First-principles data

Within DFT-PBEsol, TiNb4C4 in I4/m is found to have a V/N of 12 Å³ per atom. ZnInAsSe in Pca21 was studied in DFT (r2SCAN), where its V/N equals 26 Å³ per atom. Within DFT (r2SCAN), MgPd8Zn2 in C2/m is found to have a V/N of 15 Å³ per atom. Rb2TeCl4 in I4/mmm was studied in r²SCAN+rVV10, where its V/N equals 33 Å³ per atom. K3Pt6AuB2 in R-3m was studied in DFT (r2SCAN), where its V/N equals 18 Å³ per atom. Hf2Rh3In2 in R3m was studied in DFT (r2SCAN), where its V/N equals 18 Å³ per atom. Within DFT (r2SCAN), V3W4Mo4 in C2/m is found to have a V/N of 15 Å³ per atom. Mg4Hg3PbSi8P16 in I-4 was studied in r²SCANh, where its V/N equals 21 Å³ per atom.